Simulation summary

Formula & Space group & System & Theory & Remark & Result \\
\hline
gas-phase dissociative electron attachment e⁻ + ZrEt4 → ZrEt3⁻ + C2H5 & - & - & B2GP-PLYP-D3(BJ)//ωB97X-D3(BJ) & not checked against measurements & 0 K thermochemical limit for the reaction 2.45 eV \\
Mo(NH3)Cp adsorbed on Mo/N-terminated β-Mo2N(001) & - & - & rev-vdW-DF2 & this method missed its lab check & E_f (vs. Mo(s), CH₄(g), NH₃(g), H₂(g)) 4.47 eV \\
monoclinic HfO2 & P21/c & Na on Hf's site, net spin 1 μB at charge 0 and 0 μB at charge -1, in a metastable form at charge -1 & HSE06 & the host also self-traps holes; such energies were too low in their lab check & Eem^vert (h⁺ capture, initial q = -1) 0.13 eV; vertical valence-band-to-defect transition energy, initial charge 0 3.31 eV \\
amorphous indium gallium zinc oxide with an atomic ratio of In:Ga:Zn = 3:1:2 & - & Zn atom (bonded to 5 O; 2.45 Å from the defect) at interstitial H (charge -1; as H on metal; nearest metals In at 1.7 Å, Zn at 2.4 Å, Zn at 2.4 Å, Zn at 2.5 Å and In at 2.8 Å) & LAK on r²SCAN geometries & such values missed their lab check; a learned potential made the glass; usually not the lowest form at this charge & electric quadrupole interaction constant C_Q(⁶⁷Zn) 27.9 MHz \\